First-principles data

[transition-state theory on r2SCAN+rVV10] β-Si3N4(0001) at 6.0 Si-H/nm² plus 6.0 NH/nm², etch step (*N)2(*NH)SiH + HF(g) + H2O(g) → (*N)(*NH)SiHF + *NH + H2O(g) (HF breaking the Si-N back bond (to *N), with H2O as the proton's relay), 1.50 nm² slab model (remark: this method missed its lab check on barriers): decadic logarithm of the barrier-crossing rate constant in s⁻¹ from the adsorbed state at 25 °C = -3.9, decadic logarithm of the barrier-crossing rate constant in s⁻¹ from the adsorbed state at 250 °C = 3.1, decadic logarithm of the barrier-crossing rate constant in s⁻¹ from the adsorbed state at 600 °C = 6.9
[transition-state theory on HSE06-D3(BJ)//r2SCAN+rVV10] hydroxylated α-cristobalite SiO2(101) with 4.9 single silanols per nm², reaction O-VOCl2* + NH3 → O-VOCl(NH2)* + HCl (co-reactant's ligand exchange; following O-H* + VOCl3 → O-VOCl2* + HCl; the grafted V is bonded to one O of the surface), lateral cell area of 1.63 nm² (remark: r2SCAN+rVV10 missed its lab check on barriers; the products lie above the transition state): log k (base 10, s⁻¹) referenced to the adsorbed state, T = 300 °C = 5.3, log k (base 10, s⁻¹) referenced to the adsorbed state, T = 400 °C = 6.4